Calculated properties

At the HSE06 hybrid DFT level, Ga incorporated on the Sn sublattice in rutile SnO2 (space group P42/mnm, No. 136) (net spin 2 μB at charge +1 and 1 μB at charge 0, in a metastable form at charge 0) (remark: the carrier changes its orbital on the way; from an extrapolated curve; such barriers missed their lab check, and real ones can be far lower) shows a classical barrier for electron capture at charge state +1 (configuration-coordinate diagram) of 0.24 eV, a non-radiative electron-capture barrier by Marcus theory, starting from charge state +1 of 0.29 eV, a classical barrier to hole trapping by the defect in charge state 0, from configuration-coordinate curves of 0.14 eV and a Marcus barrier height for hole trapping at the defect with charge 0 of 0.14 eV.
According to PBEsol on HSE06 geometries, Hg incorporated on the Hf sublattice in baddeleyite-type HfO2 (charge -1, spin 1/2, about C1 symmetry, nucleus: O with 2 Hf at 2.01 to 2.07 Å and 1 Hg at 2.12 Å, 2.69 Å from the atom with the most spin) has a ¹⁷O isotropic hyperfine coupling constant of -38.1 MHz, an electron–nuclear dipolar coupling constant T for ¹⁷O (A∥ = A_iso + 2T) of -30.4 MHz, a ¹⁷O quadrupole coupling constant of -5.21 MHz and a N↑ − N↓ in the atom's Voronoi cell of 0.188 electrons.
At the PBEsol ΔSCF on HSE06 geometries level, an O atom (bonded to 2 Si at 1.59 to 1.66 Å with an angle of 167°; 2.6 Å from the defect's centre; 0.3 Å into the amorphous Si2N2O from the interface) at an O vacancy (charge 0; 0.1 Å into the Si from the interface) in a stack of (001)Si/Si2N2O structure (remark: atoms' shifts narrowly missed their lab check; one small model of the interface) shows a change in the same atom's O 1s binding energy on introducing the defect of -0.22 eV, an initial-state contribution to the O 1s core-level shift relative to the same atom without the defect of -0.09 eV and a screening part of the defect-induced O 1s core-level shift (same atom, with vs. without the defect) of -0.13 eV.
According to DD-r2SCAN, Ta incorporated on the Zr sublattice in m-ZrO2 (net spin 0 μB at charge +1 and 1 μB at charge 0) (remark: such barriers missed their lab check, and real ones can be far lower) has a non-radiative electron-capture barrier by Marcus theory, starting from charge state +1 of 0.01 eV.
At the LAK on r2SCAN geometries level, an O atom (bonded to 3 In and 1 Zn; 3.21 Å from the defect) at an O vacancy holding one H (charge -1; as H on metal; the missing O was bonded to 2 In and 2 Zn; nearest metals Zn at 2.1 Å, Zn at 2.2 Å, In at 2.5 Å, In at 2.5 Å and In at 3.2 Å) in amorphous In-Zn mixed oxide with a molar In-to-Zn ratio of 2:1 (remark: such values missed their lab check; a learned potential made the glass; the structure isn't a minimum in HSE06; it may ionize in a larger cell; metals trap two of the electrons, and in HSE06 such forms are almost never as stable as charge +1; includes a lasting rearrangement of the glass) shows a ¹⁷O quadrupolar coupling constant C_Q of 2.36 MHz.
At the HSE06 on r2SCAN geometries level, a Zn atom (bonded to 4 O; 3.51 Å from the defect) at an O vacancy holding one H (charge +1; as H on metal; the missing O was bonded to 1 In and 2 Zn; nearest metals Zn at 1.8 Å, In at 2.1 Å, Zn at 2.4 Å, Zn at 3.4 Å and Zn at 3.5 Å) in amorphous In-Zn oxide (In:Zn = 1:1) (remark: such values missed their lab check; a learned potential made the glass; the structure isn't a minimum in HSE06) shows a ⁶⁷Zn quadrupolar coupling constant C_Q of 33.7 MHz.
At the r2SCAN ΔSCF on r2SCAN+rVV10 geometries level, a C atom (in a molecule with no bond to the surface; bonded to 3 H and Si; one of 3 alike) of intact adsorbed SiMe3(NMe2) on hydroxylated α-Al2O3 (0001) facet with bridge-bonded OH at a surface concentration of 15.3/nm² (coverage 0.73 per nm²) (remark: its lab check passed, but had no case like this) shows a binding energy E_b of the carbon 1s level with respect to the vacuum level of the surface without adsorbates (calibrated to one measured line) of 288.87 eV.
At the rev-vdW-DF2 level, the band of the symmetric Si-C stretch of CH3 bonded to Si (one mode per cell) at the reacting site after the step SiMe3(NMe2) → SiMe3* + NMe2* on (2×2)-O/Ru(0001), 0.25 ML in hcp hollow sites (1.0 nm² cell) (remark: not checked against measurements; the product may have lower forms) shows an IR intensity per cell with the field normal to the surface of 0.2 km/mol.
At the HSE06 hybrid DFT level, an adatom of Cr on free-standing monolayer phosphorene (remark: the same atoms are lower as another defect; a hybrid suits the metal reservoir poorly; not checked against measurements) shows a neutral defect formation energy referenced to bcc Cr of 1.55 eV.
At the HSE06 hybrid DFT level, interstitial O near the monoclinic HfO2(001)/amorphous SiO2 interface (5.5 Å into the amorphous SiO2 from interface 1, bonded to 1 O at charge +2, bonded to 2 Si at charge -2) (remark: one site in one model; includes a wider rearrangement of the stack; the defect moves or rebonds away from this site; not converged with the cell's size; its depth differs with its charge; this method missed its lab check) shows a U_eff = E(q+1) + E(q−1) − 2E(q) at q = -1 of -2.81 eV.
At the r2SCAN meta-GGA level, Ge_Zn-doped Zn2SnO4 (P4122) at 3.12% Zn-site occupancy, 7.7×10²⁰ cm⁻³ (periodic array of neutral dopants, site beside 6 O, at the undoped r2SCAN lattice, site symmetry 2, no spin-orbit coupling) (remark: not checked against measurements; another form is close in energy, and other methods may prefer it) shows a height of the Fermi level above the conduction band bottom for rigid-band doping of the pure crystal to the same free-electron density of 1.380 eV and a rigid-band density of states at the Fermi level of the undoped host at the same electron concentration of 2.2e+21 per eV per cm³.
According to r2SCAN meta-GGA, a complex of the O vacancy and Si incorporated on the Hf sublattice in HfZrO4 (space group Pc, No. 7) (on the O site with 2 Hf + 1 Zr neighbours at a mean 2.11 Å, net spin 0 μB at charge +2 and 1 μB at charge +1) (remark: one charge is never the lowest (negative U); the host also self-traps holes; such values missed their lab check) has a PL FWHM (0 K, hole capture, initial charge +1) of 0.50 eV.
At the PBEsol ΔSCF on r2SCAN+rVV10 geometries level, an S atom (in CH3O3S; bonded to 3 O and C) of the adsorbed product of the step OH* + MeSO3H → O3SMe* + H2O on (111) facet of Y2O3 in the bixbyite structure, hydroxylated to 3.1 bridging OH per nm² (coverage 0.52 per nm²) (remark: not checked against measurements; the product may have lower forms) shows a S 2p3/2 core-level shift (CLS) referenced to S with 3 O and one C as bonded neighbors in the free methanesulfonic acid molecule of -1.72 eV.
According to r2SCAN+rVV10, Co(C5H5)(CO)2 adsorbed on the clean Pd(111) surface (coverage 0.95 per nm², intact) has a d_min(Co_ads-Pd_surf) of 2.76 Å, a d_min(C_ads-Pd_surf) of 1.98 Å, a largest Co-C bond length change, adsorbed minus free molecule of 0.131 Å, a largest C-O bond length change, adsorbed minus free molecule of 0.025 Å and a largest C-C bond length change upon adsorption of 0.018 Å.
According to BEEF-vdW on rev-vdW-DF2 geometries, an ordered monolayer of the amine C4H11N (R-NH2 → RNH2*, R = butyl) on bare Au(111) (4.58 molecules per nm², 1 per cell) (remark: this kind of calculation missed its lab check; such changes were mostly too negative; without the herringbone reconstruction) has a work function change upon coating of -2.58 eV.
According to HSE06 hybrid DFT, Cu incorporated on the La sublattice in A-type La2O3 (net spin 1 μB at charge -1 and 0 μB at charge -2) (remark: it has rearranged away from the named sites; such energies were too low in their lab check) has a classical (Franck-Condon) emission energy for radiative electron capture at charge -1 of 0.65 eV and a vertical optical transition energy for electron ionization at q = -2 of 4.37 eV.